We ran r2SCAN on RhPt3Sn4 (P2/m, no. 10) and found that its ε′(633 nm) is -7.2 and its absorptive part ε2 of the complex permittivity for 633 nm light is 9.8.

We ran r2SCAN on Sr2PtSn3 (Cm, no. 8) and found that its ε′(633 nm) is 4.6 and its absorptive part ε2 of the complex permittivity for 633 nm light is 23.

When Ca3Rh (Pnma, no. 62) is calculated with r2SCAN, the ε′(633 nm) is -4.2 and the absorptive part ε2 of the complex permittivity for 633 nm light is 12.

We ran r2SCAN+rVV10 on AuBi2 (Pa-3, no. 205) and found that its ε′(633 nm) is -15 and its absorptive part ε2 of the complex permittivity for 633 nm light is 27.

We ran r2SCAN on Sr2MgPd2 (Fdd2, no. 43) and found that its ε′(633 nm) is -8.5 and its absorptive part ε2 of the complex permittivity for 633 nm light is 9.3.

When Zr4ZnP (P4/mcc, no. 124) is calculated with r2SCAN, the ε′(633 nm) is -3.0 and the absorptive part ε2 of the complex permittivity for 633 nm light is 22.

When Sc2VNi9 (P4/mmm) is calculated with r2SCAN, the ε′(633 nm) is 8.0 and the absorptive part ε2 of the complex permittivity for 633 nm light is 37.

We ran r2SCAN on Y6Pd13Al4 (Im-3m, no. 229) and found that its ε′(633 nm) is -4.6 and its absorptive part ε2 of the complex permittivity for 633 nm light is 15.

We ran r2SCAN on La2Ni3AuSi4 (P-4m2) and found that its ε′(633 nm) is 1.4 and its absorptive part ε2 of the complex permittivity for 633 nm light is 14.

We ran r2SCAN on ordered Hf0.5Zr1.5BiAs (P3m1, no. 156) and found that its ε′(633 nm) is 6.3 and its absorptive part ε2 of the complex permittivity for 633 nm light is 17.

When Ti4AlC2Se (P-6m2, no. 187) is calculated with r2SCAN, the ε′(633 nm) is 4.0 and the absorptive part ε2 of the complex permittivity for 633 nm light is 17.

When HfTe5 (Cmcm, no. 63) is calculated with r2SCAN+rVV10, the ε′(633 nm) is 0.37 and the absorptive part ε2 of the complex permittivity for 633 nm light is 8.9.

When La4RuCl5 (C2/m, no. 12) is calculated with r2SCAN+rVV10, the ε′(633 nm) is 6.8 and the absorptive part ε2 of the complex permittivity for 633 nm light is 3.5.

When YMgRh4Ga2 (P4/mmm, no. 123) is calculated with r2SCAN, the ε′(633 nm) is 3.6 and the absorptive part ε2 of the complex permittivity for 633 nm light is 23.

We ran r2SCAN+rVV10 on LiMn3S4F2 (P-3m1, no. 164) and found that its ε′(633 nm) is 5.3 and its absorptive part ε2 of the complex permittivity for 633 nm light is 5.9.

When Mg2Ni2Ga (Immm, no. 71) is calculated with r2SCAN, the ε′(633 nm) is -2.6 and the absorptive part ε2 of the complex permittivity for 633 nm light is 16.

When CoPd6Au (P4/mmm, no. 123) is calculated with r2SCAN, the ε′(633 nm) is -14 and the absorptive part ε2 of the complex permittivity for 633 nm light is 20.

When HfTi2Ir3 (P4/mmm, no. 123) is calculated with r2SCAN, the ε′(633 nm) is 16 and the absorptive part ε2 of the complex permittivity for 633 nm light is 26.

When Ca2Rh5InGa2 (P4/mbm) is calculated with r2SCAN, the ε′(633 nm) is -2.9 and the absorptive part ε2 of the complex permittivity for 633 nm light is 18.

We ran r2SCAN on Tm2NiAs2 (P6_3/mmc, no. 194) and found that its ε′(633 nm) is 7.4 and its absorptive part ε2 of the complex permittivity for 633 nm light is 8.0.

We ran r2SCAN on Cu2PdTe2Se (C2/m, no. 12) and found that its ε′(633 nm) is -6.7 and its absorptive part ε2 of the complex permittivity for 633 nm light is 15.

When Heusler LuNi2Sn is calculated with r2SCAN, the ε′(633 nm) is -6.1 and the absorptive part ε2 of the complex permittivity for 633 nm light is 18.

We ran r2SCAN on Sr3MgIn2 (P4/mmm, no. 123) and found that its ε′(633 nm) is -8.0 and its absorptive part ε2 of the complex permittivity for 633 nm light is 12.

When AsN2Se2 (C2/m, no. 12) is calculated with r2SCAN+rVV10, the ε′(633 nm) is 7.7 and the absorptive part ε2 of the complex permittivity for 633 nm light is 3.3.

When GeTe3 (Pmm2, no. 25) is calculated with r2SCAN+rVV10, the ε′(633 nm) is -9.3 and the absorptive part ε2 of the complex permittivity for 633 nm light is 21.

We ran r2SCAN on PrMo2Si2C (P4/mmm, no. 123) and found that its ε′(633 nm) is 0.88 and its absorptive part ε2 of the complex permittivity for 633 nm light is 22.

When LaPt2Au3 (P6/mmm, no. 191) is calculated with r2SCAN, the ε′(633 nm) is -4.6 and the absorptive part ε2 of the complex permittivity for 633 nm light is 18.

When ZrMnGa (Imma) is calculated with r2SCAN, the ε′(633 nm) is 0.75 and the absorptive part ε2 of the complex permittivity for 633 nm light is 18.

When Y3MgIr3Zn2 (Amm2) is calculated with r2SCAN, the ε′(633 nm) is -3.7 and the absorptive part ε2 of the complex permittivity for 633 nm light is 23.

When TiTa2Pt (Ama2, no. 40) is calculated with r2SCAN, the ε′(633 nm) is -5.3 and the absorptive part ε2 of the complex permittivity for 633 nm light is 38.

We ran r2SCAN on ThB2C (R-3m, no. 166) and found that its ε′(633 nm) is 7.5 and its absorptive part ε2 of the complex permittivity for 633 nm light is 18.

We ran r2SCAN on BaSrGa3 (Cmcm, no. 63) and found that its ε′(633 nm) is -1.4 and its absorptive part ε2 of the complex permittivity for 633 nm light is 15.